Simulation summary

Q: What does ωB97M-V//ωB97X-D3(BJ) give for gaseous Ti(OEt) (name: ethoxotitanium)?
A: The Ti 4s AO contribution to the excess-electron MO (optimized anion) is 78 %, the proportion of the added electron's orbital lying outside the occupied shells of the free atoms at the optimized anion geometry is 17 % and the excess-electron orbital RMS radius (optimised anion) is 2.7 Å.